DFT results

| Compound | Case | Method | Remark | Result |
|---|---|---|---|---|
| SiO2 on Si3N4 | N atom (bonded to 3 Si at 1.66 to 1.93 Å; 3.6 Å from the defect's centre; 4.0 Å into the amorphous Si3N4 from the other interface) at a Si dangling bond (backed by three N) with Sb in place of the Si (charge -2; 6.5 Å into the amorphous Si3N4 from the interface) in a stack | r2SCAN ΔSCF on HSE06 geometries | atoms' shifts narrowly missed their lab check; one small model of the interface; the defect has rebonded away from its first site | N 1s CLS vs. the same atom with the defect absent -2.63 eV |
| α-cristobalite SiO2(101) with 4.9 Q³ silanols/nm² | N atom (in C8H19HfN2; bonded to 2 C and Hf) of the adsorbed product of the step O-Hf(NEt2)3* → O-Hf(NEt2)(NEtCHMe)* + HNEt2 (earlier: Hf(NEt2)4 binds at O-H and loses NEt2 as HNEt2), coverage 0.61 per nm² | r2SCAN ΔSCF on r2SCAN+rVV10 geometries | not checked against measurements; the product may have lower forms | core-level shift of N 1s, referenced to N bonded to 2 C and Hf in isolated gas-phase Hf(NEt2)4 -0.21 eV; initial-state part of the N 1s shift (relative to N bonded to 2 C and Hf in gaseous Hf(NEt2)4) 0.25 eV |
| HfO2(-111) (monoclinic, hydroxylated, 2.3 terminal OH nm⁻² + 2.3 bridging OH nm⁻²) | N atom (in C8H24N4Ta; bonded to 2 C and Ta, and to Hf of the surface) of the adsorbed product of the step O-H* + Ta(NMe2)5 → O-Ta(NMe2)4* + HNMe2, coverage 0.76 per nm² | PBEsol ΔSCF on r2SCAN+rVV10 geometries | not checked against measurements; the product may have lower forms | ΔBE(N 1s) referenced to N with 2 C neighbors and one Ta neighbor in gaseous Ta(NMe2)5, 5-atom average -0.12 eV |
| AlN | germanium-beryllium pair (Ge(Al)–Be(Al)), charge 0, atom: N with 1 Ge at 1.86 Å, 2 Al at 1.90 Å and 1 Be at 1.92 Å, 1.9 Å from the defect | r2SCAN ΔSCF | such values missed their lab check | EB(N 1s) − EB(N 1s, perfect crystal) 0.27 eV; initial-state contribution to the N 1s core-level shift relative to the perfect crystal 0.49 eV; screening contribution to the N 1s binding-energy shift with respect to the pristine crystal -0.22 eV |
| adsorbate-free Ta (110) facet | N atom (in C6H18N3Si; bonded to 2 C and Si, and to Ta of the surface; one of 2 alike) of reacted SiH(NMe2)3 (split into C6H18N3Si (on Ta) and H (on Ta)), coverage 0.81 per nm² | r2SCAN ΔSCF on r2SCAN+rVV10 geometries | not checked against measurements; other products may be lower | ΔBE(N 1s) vs. N bonded to 2 C and Si in SiH(NMe2)3(g) (adsorbate-free surface work function added) 0.23 eV; initial-state part of the N 1s shift (relative to N bonded to 2 C and Si in gaseous SiH(NMe2)3, after adding the adsorbate-free surface's work function) 2.72 eV; final-state (screening) part of the N 1s shift (relative to N bonded to 2 C and Si in gaseous SiH(NMe2)3, after adding the adsorbate-free surface's work function) -2.49 eV |
| bare (0001)-oriented β-Si3N4 surface | N atom (in H6NSi3; bonded to 3 Si) of reacted trisilylamine (split into H6NSi3 (on N and Si) and 3 × H (on Si)), coverage 0.67 per nm² | r2SCAN ΔSCF on r2SCAN+rVV10 geometries | not checked against measurements; the surface is metastable, as it has a lower form; other products may be lower | N 1s chemical shift referenced to the nitrogen atom bonded to 3 Si in the free SiH3(NSi2H6) molecule 0.22 eV; ΔBE_initial(N 1s) vs. N bonded to 3 Si in SiH3(NSi2H6)(g) 1.63 eV; N 1s core-level shift minus its initial-state part, relative to N bonded to 3 Si in gas-phase SiH3(NSi2H6) -1.41 eV |
| hexagonal La2O3 | nitrogen-germanium pair (N(O)–Ge(La)), charge +2, on the O site with 4 La at 2.37 to 2.45 Å, atom: N with 1 O at 1.52 Å, 1 Ge at 1.86 Å and 2 La at 2.59 to 2.60 Å, part of the defect | HSE06 ΔSCF on r2SCAN geometries | such values missed their lab check | N 1s XPS chemical shift vs. N on the O site (q = -1) 3.92 eV |
| adsorbate-free cubic-phase TaN(100) with structural distortion | N atom (in C6H18N3Sn; bonded to 2 C and Sn) of reacted Sn(NMe2)4 (split into C6H18N3Sn (on Ta) and C2H6N (on Ta)), coverage 0.65 per nm² | r2SCAN ΔSCF on r2SCAN+rVV10 geometries | not checked against measurements; the thin slab distorts; the surface is metastable, as it has a lower form; the slab is probably too thin, so it may be 0.4 eV off; other products may be lower; the hole is probably overscreened in this small cell | N 1s BE shift vs. N bonded to 2 C and Sn in Sn(NMe2)4(g) (WF of adsorbate-free surface added) -1.26 eV; final-state (screening) part of the N 1s shift (relative to N bonded to 2 C and Sn in gaseous Sn(NMe2)4, after adding the adsorbate-free surface's work function) -1.52 eV |
| Al2O3 on (0001)-oriented GaN | N atom (bonded to 1 H at 1.01 Å and 3 Ga at 1.95 to 1.97 Å; bonded to the added H; 1.2 Å into the GaN from the interface at the Ga face (0001) of GaN) at interstitial H (charge +1; 2.2 Å into the GaN from the interface at the Ga face (0001) of GaN) in a stack | PBEsol ΔSCF on HSE06 geometries | atoms' shifts narrowly missed their lab check; one small model of the interface; the glass has partly ordered | N 1s XPS peak shift towards higher binding energy from the mean peak position inside defect-free GaN 1.14 eV; initial-state part of ΔEB(N 1s) w.r.t. the mean EB of interior sites in GaN with the defect absent 0.72 eV; screening part of ΔBE(N 1s) vs. avg. BE inside defect-free GaN 0.42 eV |
| a-SiO2 between two TiN(001) contacts (1.7 extra O/nm²) | N atom (bonded to 6 Ti at 2.06 to 2.19 Å; 2.0 Å from the defect's centre; 4.2 Å into the electrode from the electrode's other outer plane) at interstitial H (3.2 Å into the electrode from the electrode's outer plane) in a stack | r2SCAN ΔSCF | atoms' shifts narrowly missed their lab check; one small model of the interface | N 1s CLS vs. the same atom with the defect absent -0.17 eV |
| adsorbate-free Pt (111) facet | N atom (bonded to 2 C and Hf, and to Pt of the surface; one of 3 alike) of intact adsorbed HfCp(NMe2)3, coverage 0.94 per nm² | RPBE ΔSCF on r2SCAN+rVV10 geometries | not checked against measurements | core-level N 1s binding-energy shift (relative to N bonded to 2 C and Hf in gaseous HfCp(NMe2)3, a mean over 3 such atoms, after adding the adsorbate-free surface's work function) 1.49 eV |
| adsorbate-free Si(100) with buckled Si-Si dimers in a p(2×2) arrangement | N atom (in C8H21N2Si; bonded to H, C and Si) of reacted SiH2(NHtBu)2 (split into C8H21N2Si (on Si) and H (on Si)), coverage 0.42 per nm² | PBEsol ΔSCF on r2SCAN+rVV10 geometries | not checked against measurements; other products may be lower | core-level N 1s binding-energy shift (relative to N bonded to H, C and Si in gaseous SiH2(NHtBu)2) 0.20 eV |
| adsorbate-free Cu (111) facet | N atom (bonded to 2 C and Si) of intact adsorbed SiH2(NEt2)2, coverage 0.67 per nm² | PBEsol ΔSCF on r2SCAN+rVV10 geometries | not checked against measurements | core-level N 1s binding-energy shift (relative to N bonded to 2 C and Si in gaseous SiH2(NEt2)2, after adding the adsorbate-free surface's work function) -0.40 eV |
| OH-terminated amorphous InGaZnO4 (6.9 OH nm⁻²) | N atom (in C8H19N2Ta; bonded to 2 C and Ta) of the adsorbed product of the step O-H* + O-Ta(NtBu)(NEt2)2* → (O)2Ta(NtBu)(NEt2)* + HNEt2 (earlier: Ta(NtBu)(NEt2)3 binds at O-H and loses NEt2 as HNEt2), coverage 0.86 per nm² | PBEsol ΔSCF on r2SCAN+rVV10 geometries | not checked against measurements; one small patch, and a learned potential made the glass; the surface is metastable, as it has a lower form; the product may have lower forms | N 1s CLS vs. N bonded to 2 C and Ta in the free Ta(NtBu)(NEt2)3 molecule -0.76 eV |
| 0.25 ML O(hcp)/Ru(0001)-(2×2) | N atom (bonded to H, and to 3 Ru of the surface) of intact adsorbed NH, coverage 0.99 per nm² | PBEsol ΔSCF on r2SCAN+rVV10 geometries | not checked against measurements | N 1s BE shift from N with 3 bonded H neighbors in NH3 vapor (WF of the adsorbate-free surface added) -2.51 eV |
| TiN(001)/m-ZrO2(010)/TiN(001) stack with 5.5 extra O atoms per nm² | N atom (bonded to 4 Ti at 1.99 to 2.19 Å; 3.6 Å from the defect's centre; in the electrode's outer plane) at interstitial O (2.5 Å into the monoclinic ZrO2(010) from the electrode's outer plane) in a stack | r2SCAN ΔSCF | atoms' shifts narrowly missed their lab check; one small model of the interface; includes a wider rearrangement of the stack; atoms move off their sites | N 1s CLS vs. the same atom with the defect absent -0.49 eV |